Calculated properties

Compound, Case, Theory, Remark, Forward barrier from the adsorbed state [eV], E(TS) − E(separated reactants) [eV], Reverse barrier (from the adsorbed state) [eV], "Overall activation energy (maximum energy increase from any state to any later state, including desorption) [eV]"
(101) face of α-cristobalite (SiO2) bearing 4.9 NH2 per square nanometre, "reaction N-H* + MgCp2 → N-Mg(C5H5)* + CpH (first ligand exchange), cell area 1.63 nm²", r²SCAN+rVV10, "this method missed its lab check on barriers; the surface is metastable, as it has a lower form", 0.86, -0.12, 0.39, 0.86